Computed values

At the r²SCAN+rVV10 level, rhombohedral RuSr2Si (R3m) shows an average energy of a set of vacancies of 1.55 eV.